First-principles data

monoclinic BaCaFe (space group P21/m) was studied in PBEsol+DMFT, where its largest local d moment surviving at long times in the paramagnet equals 2.214 Bohr magnetons and its maximum equal-time d-shell moment equals 2.486 Bohr magnetons.
Within PBEsol+DMFT, trigonal Sn2TiO4 (space group P-3m1) is found to have a largest local d moment surviving at long times in the paramagnet of 0.000 Bohr magnetons and a maximum equal-time d-shell moment of 1.232 Bohr magnetons.
hexagonal HfNiC (space group P-62m) was studied in PBEsol+DMFT, where its largest local d moment surviving at long times in the paramagnet equals 0.038 Bohr magnetons, its maximum equal-time d-shell moment equals 1.044 Bohr magnetons and its quasiparticle mass enhancement 1/Z equals 1.133.
Within PBEsol+DMFT, infinite-layer CaCuO2 (+1.5% uniaxial strain parallel to [110]) is found to have a largest local d moment surviving at long times in the paramagnet of 0.242 Bohr magnetons, a maximum equal-time d-shell moment of 0.793 Bohr magnetons and a quasiparticle mass enhancement 1/Z of 2.102.
Within PBEsol+DMFT, cubic MnCo (space group Pm-3m) is found to have a largest local d moment surviving at long times in the paramagnet of 3.246 Bohr magnetons and a maximum equal-time d-shell moment of 3.475 Bohr magnetons.
Nb3Mo2Ru (space group P4/mmm) (on the lattice of V3Mo2Ru) was studied in PBEsol+DMFT, where its largest local d moment surviving at long times in the paramagnet equals 0.070 Bohr magnetons, its maximum equal-time d-shell moment equals 1.705 Bohr magnetons and its quasiparticle mass enhancement 1/Z equals 1.091.
monoclinic ZrTiSe2S4 (space group Pm) was studied in PBEsol+DMFT, where its largest local d moment surviving at long times in the paramagnet equals 0.000 Bohr magnetons and its maximum equal-time d-shell moment equals 1.482 Bohr magnetons.
orthorhombic Ti2O3 (space group Immm) was studied in PBEsol+DMFT, where its largest local d moment surviving at long times in the paramagnet equals 0.177 Bohr magnetons, its maximum equal-time d-shell moment equals 1.340 Bohr magnetons and its quasiparticle mass enhancement 1/Z equals 1.367.
Within PBEsol+DMFT, Cu2Sb-type MnAlGe (space group P4/nmm) (+2% uniaxial strain parallel to [001]) is found to have a largest local d moment surviving at long times in the paramagnet of 2.225 Bohr magnetons and a maximum equal-time d-shell moment of 2.760 Bohr magnetons.
Within PBEsol+DMFT, NbSi4C5 (space group I-4) is found to have a largest local d moment surviving at long times in the paramagnet of 0.296 Bohr magnetons, a maximum equal-time d-shell moment of 1.648 Bohr magnetons and a quasiparticle mass enhancement 1/Z of 1.177.
cubic NbRhGe (space group F-43m) was studied in PBEsol+DMFT, where its largest local d moment surviving at long times in the paramagnet equals 0.006 Bohr magnetons and its maximum equal-time d-shell moment equals 1.709 Bohr magnetons.
Within PBEsol+DMFT, tetragonal RhAg4 (space group I4/m) (-2.4% uniaxial strain parallel to [001]) is found to have a largest local d moment surviving at long times in the paramagnet of 0.175 Bohr magnetons, a maximum equal-time d-shell moment of 1.137 Bohr magnetons and a quasiparticle mass enhancement 1/Z of 1.253.
Rb2PdCuF6 (space group Fm-3m) (on the lattice of Rb2PdAgF6) was studied in PBEsol+DMFT, where its largest local d moment surviving at long times in the paramagnet equals 1.851 Bohr magnetons and its maximum equal-time d-shell moment equals 1.887 Bohr magnetons.
Within PBEsol+DMFT, tetragonal Ti2WIn (space group P4/mmm) is found to have a largest local d moment surviving at long times in the paramagnet of 0.097 Bohr magnetons, a maximum equal-time d-shell moment of 1.613 Bohr magnetons and a quasiparticle mass enhancement 1/Z of 1.115.
tetragonal Sc2Co (space group I4/mcm) was studied in PBEsol+DMFT, where its largest local d moment surviving at long times in the paramagnet equals 0.057 Bohr magnetons, its maximum equal-time d-shell moment equals 1.407 Bohr magnetons and its quasiparticle mass enhancement 1/Z equals 1.056.
Within PBEsol+DMFT, W2NiAl3 (space group R-3m) is found to have a largest local d moment surviving at long times in the paramagnet of 0.000 Bohr magnetons, a maximum equal-time d-shell moment of 0.957 Bohr magnetons and a quasiparticle mass enhancement 1/Z of 1.035.
Within PBEsol+DMFT, MnRuNiAl (space group F-43m) is found to have a largest local d moment surviving at long times in the paramagnet of 3.394 Bohr magnetons and a maximum equal-time d-shell moment of 3.595 Bohr magnetons.
In2Ti2O7 (space group C2/m) was studied in PBEsol+DMFT, where its largest local d moment surviving at long times in the paramagnet equals 0.000 Bohr magnetons and its maximum equal-time d-shell moment equals 1.194 Bohr magnetons.
triclinic GaFeN8 (space group P-1) was studied in PBEsol+DMFT, where its largest local d moment surviving at long times in the paramagnet equals 0.160 Bohr magnetons, its maximum equal-time d-shell moment equals 1.337 Bohr magnetons and its quasiparticle mass enhancement 1/Z equals 1.150.
Within PBEsol+DMFT, orthorhombic Hf3ZrV4Sn4 (space group Amm2) is found to have a largest local d moment surviving at long times in the paramagnet of 0.371 Bohr magnetons, a maximum equal-time d-shell moment of 1.967 Bohr magnetons and a quasiparticle mass enhancement 1/Z of 1.317.
Within PBEsol+DMFT, WRuSi2 (space group P-6m2) is found to have a largest local d moment surviving at long times in the paramagnet of 0.095 Bohr magnetons, a maximum equal-time d-shell moment of 1.417 Bohr magnetons and a quasiparticle mass enhancement 1/Z of 1.073.
orthorhombic Ni3S (space group Cmcm) (cell parameters taken from Pd3S) was studied in PBEsol+DMFT, where its largest local d moment surviving at long times in the paramagnet equals 0.718 Bohr magnetons, its maximum equal-time d-shell moment equals 1.040 Bohr magnetons and its quasiparticle mass enhancement 1/Z equals 4.835.
trigonal RhIr2 (space group P-3m1) was studied in PBEsol+DMFT, where its largest local d moment surviving at long times in the paramagnet equals 0.104 Bohr magnetons, its maximum equal-time d-shell moment equals 1.289 Bohr magnetons and its quasiparticle mass enhancement 1/Z equals 1.072.
Within PBEsol+DMFT, L12 TaCo3 (space group Pm-3m) ((001) plane strained biaxially by +1.5%) is found to have a largest local d moment surviving at long times in the paramagnet of 0.267 Bohr magnetons, a maximum equal-time d-shell moment of 1.452 Bohr magnetons and a quasiparticle mass enhancement 1/Z of 1.506.
Within PBEsol+DMFT, LiNbO3-type MgTiO3 (space group R3c) is found to have a largest local d moment surviving at long times in the paramagnet of 0.036 Bohr magnetons and a maximum equal-time d-shell moment of 1.169 Bohr magnetons.
orthorhombic Cu2SnSiO6 (space group Pmm2) (cell parameters taken from Cu2SnGeO6) was studied in PBEsol+DMFT, where its largest local d moment surviving at long times in the paramagnet equals 0.892 Bohr magnetons and its maximum equal-time d-shell moment equals 0.956 Bohr magnetons.
Within PBEsol+DMFT, hexagonal BaRh3B2 (space group P6/mmm) ((0001) plane strained biaxially by -1%) is found to have a largest local d moment surviving at long times in the paramagnet of 0.035 Bohr magnetons, a maximum equal-time d-shell moment of 1.184 Bohr magnetons and a quasiparticle mass enhancement 1/Z of 1.069.
Within PBEsol+DMFT, trigonal Ni2Ga2Al (space group P-3m1) ((0001) plane strained biaxially by +0.5%) is found to have a largest local d moment surviving at long times in the paramagnet of 0.032 Bohr magnetons, a maximum equal-time d-shell moment of 0.954 Bohr magnetons and a quasiparticle mass enhancement 1/Z of 1.127.
Within PBEsol+DMFT, Ti2NP (space group P63/mmc) is found to have a largest local d moment surviving at long times in the paramagnet of 0.040 Bohr magnetons, a maximum equal-time d-shell moment of 1.545 Bohr magnetons and a quasiparticle mass enhancement 1/Z of 1.165.
Within PBEsol+DMFT, ZrRh5 (space group P2/m) is found to have a largest local d moment surviving at long times in the paramagnet of 0.131 Bohr magnetons, a maximum equal-time d-shell moment of 1.285 Bohr magnetons and a quasiparticle mass enhancement 1/Z of 1.200.
Within PBEsol+DMFT, trigonal VTe2 (space group P-3m1) (+2.4% shear deformation between [1-100] and [0001]) is found to have a largest local d moment surviving at long times in the paramagnet of 1.224 Bohr magnetons, a maximum equal-time d-shell moment of 2.204 Bohr magnetons and a quasiparticle mass enhancement 1/Z of 2.210.
Ti4CoAg (space group P4/mmm) was studied in PBEsol+DMFT, where its largest local d moment surviving at long times in the paramagnet equals 0.352 Bohr magnetons, its maximum equal-time d-shell moment equals 1.686 Bohr magnetons and its quasiparticle mass enhancement 1/Z equals 1.363.